Calculated properties

rev-vdW-DF2//r²SCAN+rVV10 run on a-Si₃N₄ slab terminated by NH₂ (4.3 nm⁻²) and NH (4.3 nm⁻²), reaction NH2* + HexSH → C6H13S* + NH3 (HexSH = hexanethiol), 1.16 nm² cell (remark: not checked against measurements; its edge-sharing tetrahedra may be unusually reactive; one patch of a glass that a learned potential made; the slab has a lower form) finished: overall energy change of reaction from isolated reactants to isolated products = -0.38 eV
rev-vdW-DF2//r²SCAN+rVV10 run on amorphous Ta₂O₅ surface bearing 4.7 OH groups per nm², reaction O-H* + MoO2(acac)2 → O-MoO2(acac)* + Hacac (MoO2(acac)2 = bis(acetylacetonato)dioxomolybdenum), 1.27 nm² cell (remark: not checked against measurements; one patch of a glass that a learned potential made; the slab has a lower form) finished: ΔE, separated reactants → adsorbed products = -1.80 eV, overall energy change of reaction from isolated reactants to isolated products = -0.85 eV, reaction energy between isolated reactants and isolated products, surface annealed = -1.14 eV, ΔE_des (gaseous product) = 0.95 eV
RPBE//rev-vdW-DF2 run on reaction W(CH3C(CH2)(CH3)N)((CH3)3CN)* → W((CH3)3CN)* + CH3C(CH2)(CH3)N* on Si-terminated tetragonal WSi2(112) (remark: this method puts whole depositions too far uphill) finished: ΔE_rxn (species adsorbed separately) = -0.01 eV
r²SCAN+rVV10 run on clean (100)-oriented TiN surface, reaction [C4H9S]* + WCl5 → Cl* + [C4H9S]WCl4 at a full inhibitor layer of butanethiol (bound by BuSH → C4H9S* + ½ H2; 5.6 per nm²), 1.78 nm² cell (remark: not checked against measurements; in the adsorbed product the ligand only bridges to the surface; other bonds change too; the reference layer relaxed to a lower form) finished: ΔE, separated reactants → adsorbed products = 0.07 eV
optB88-vdW//r²SCAN+rVV10 run on amorphous HfO₂ surface bearing 6.7 OH groups per nm², reaction O-H* + HfCp2Me2 → O-Hf(C5H5)2Me* + CH4 (HfCp2Me2 = bis(cyclopentadienyl)dimethylhafnium) at a full inhibitor layer of acetylacetone (enol) (bound by Hacac + OH* → C5H7O2* + H2O; 3.3 per nm²), 1.19 nm² cell (remark: not checked against measurements; a surface atom is drawn up, over an unknown barrier; one patch of a glass that a learned potential made) finished: overall energy change of reaction from isolated reactants to isolated products = -0.65 eV
rev-vdW-DF2//r²SCAN+rVV10 run on amorphous SiO₂ surface bearing 4.1 OH groups per nm², reaction O-H* + Ru(PhEt)(Et-chd) → O-Ru(PhEt)(Et-chd·H)* (Ru(PhEt)(Et-chd) = (1-ethyl-1,4-cyclohexadiene)(ethylbenzene)ruthenium), 1.45 nm² cell (remark: not checked against measurements; one patch of a glass that a learned potential made; the slab has a lower form) finished: ΔE, separated reactants → adsorbed products = -1.29 eV
RPBE//rev-vdW-DF2 run on the reaction Mo(C2H5)F2* → Mo(C2H5)F* + F* on Mo(110) (remark: this method puts whole depositions too far uphill) finished: ΔE_rxn (species adsorbed separately) = -0.25 eV
optB88-vdW//rev-vdW-DF2 run on cleavage of the Al–N(CH₃)₂ bond in adsorbed Al(N(CH₃)₂)(C₂H₅)₂, yielding Al(C₂H₅)₂* + N(CH₃)₂*, on Al/Sc-terminated Al₃Sc(111) (remark: this method puts whole depositions too far uphill) finished: ΔE_rxn (species adsorbed separately) = 0.26 eV
r²SCAN+rVV10 run on bare Cu(111), reaction MoF6 → MoF5* + F*, 0.88 nm² cell (remark: not checked against measurements) finished: ΔE, separated reactants → adsorbed products = -0.86 eV
optB88-vdW//r²SCAN+rVV10 run on clean W(110) surface, reaction HfCp(NMe2)3 → C11H22HfN3* + H* (by C-H scission; HfCp(NMe2)3 = (cyclopentadienyl)tris(dimethylamido)hafnium) at a full inhibitor layer of aniline (bound by aniline → C6H6N* + ½ H2; 2.0 per nm²), less one molecule per cell,, 1.48 nm² cell (remark: not checked against measurements) finished: ΔE, separated reactants → adsorbed products = -3.23 eV
r²SCAN+rVV10//rev-vdW-DF2 run on the reaction Ni(EtCp)* → Ni(cyclo[C(CHCH3)CHCHCHCH])* + H* on Ni-terminated δ-Ni2Si(100) (axes b < a < c) (remark: this method puts whole depositions too far uphill) finished: ΔE_rxn (species adsorbed separately) = -0.21 eV
r²SCAN+rVV10//rev-vdW-DF2 run on the reaction dmap* + O* → CH3N(CH2)CH2CH(CH3)O* + OH* on Ni(111), dmap: 1-dimethylamino-2-propoxide (remark: not checked against measurements) finished: ΔE_rxn (species adsorbed separately) = 0.15 eV
r²SCAN+rVV10//rev-vdW-DF2 run on elementary step hfac* + N₂H₄* → H(hfac)* + NH₂NH* over Rh(111), Hhfac: hexafluoroacetylacetone (enol), hfac: hexafluoroacetylacetonate (remark: not checked against measurements; the slab's lower magnetic state isn't used) finished: ΔE_rxn (species adsorbed separately) = -0.36 eV
r²SCAN+rVV10//rev-vdW-DF2 run on the reaction SiCl3F* → SiCl3* + F* on Si-terminated Mo5Si3(110) (remark: not checked against measurements) finished: ΔE_rxn (species adsorbed separately) = -0.60 eV
RPBE//rev-vdW-DF2 run on IrH(PF₃)₂* → IrH(PF₃)* + PF₃* on Si-terminated IrSi(011) (lattice parameters b < a < c) (remark: this method puts whole depositions too far uphill) finished: ΔE_rxn (species adsorbed separately) = 0.27 eV
optB88-vdW//rev-vdW-DF2 run on reaction Al(C2H5)3Cl* + Ti(N(CH3)2)2Cl* → Ti(N(CH3)2)2(C2H5)Cl* + Al(C2H5)2Cl* on Al-terminated Al3Ti(110) (remark: this method puts whole depositions too far uphill) finished: ΔE_rxn (species adsorbed separately) = 0.03 eV